When Ti6Ir5 (Cmmm, No. 65) is calculated with hybrid DFT (HSE06), the N(E) within ~0.4 eV of EF is 0.591 states/eV per atom.

When Pt substituting for Fe in Fe2B (I4/mcm) (1 in 16) is calculated with MACE-MPA-0 (machine-learned potential), the substitutional energy is 0.59 eV.

When the point defect Ru_Rh in Ir2RhGa4 (I4/mmm, No. 139) (1 in every 4 substituted) is calculated with DFT (r2SCAN), the substitutional energy is 0.47 eV.

We ran PET-MAD-S 1.6 (machine-learned potential) on Ca2Zn3 (Immm, No. 71) and found that its bulk modulus B is 42 GPa.